Simulation summary

Mg₃SnTe₄ (P4/mmm) by r2SCAN → ρ_calc 5.202 g/cm³, mean nearest-neighbour (NN) spacing 2.966 Å, a-axis lattice constant 4.308 Å, length of lattice vector c 12.08 Å, mean distance between the tellurium site and the 6 closest atoms 3.037 Å
K₂In₂As₂O (C2/m) by HSE06 → ρ_calc 4.280 g/cm³, mean nearest-neighbour (NN) spacing 2.504 Å, a-axis lattice constant 12.95 Å, lattice constant b 4.251 Å, length of lattice vector c 7.804 Å, lattice angle β of the conventional cell 121.2 °